Simulation summary

PBEsol gives monoclinic TiW3(100) surface in C2/m, monoclinic (4.5 Å film) a work function Φ of 4.71 eV.
LDA predicts that monoclinic palladium diantimonide(001) surface in C2/c, monoclinic (6.0 Å film) has a work function Φ of 4.92 eV.